Calculated properties

Ta3W2 (No. 139) | r2SCAN+rVV10, for the best-conducting or the mean polarisation (remark: above a zero of ε1 at 1.68 eV that is too damped to count) | energy of the lowest plasmon for the best-conducting or the mean polarisation: 23.79 eV
LiMn3Ge2Te6 (No. 166) | r2SCAN | shear modulus: 24 GPa | Young's modulus: 60 GPa